At the r2SCAN+D3(BJ) level, In₄SeS₃ [Cm, monoclinic] shows a ρ_calc of 4.816 g cm⁻³, a nearest-neighbor distance averaged over all atoms of 2.539 Å, a lattice parameter a of 16.64 Å, a lattice constant b of 3.916 Å, a c lattice constant of 6.776 Å and a β angle of the conventional unit cell of 97.78 degrees.

At the r2SCAN level, BeZn₂STeSe [C2, monoclinic] shows a ρ_calc of 4.865 g cm⁻³, a nearest-neighbor distance averaged over all atoms of 2.352 Å, a lattice parameter a of 5.543 Å, a lattice constant b of 16.79 Å, a c lattice constant of 5.552 Å and a β angle of the conventional unit cell of 90.42 degrees.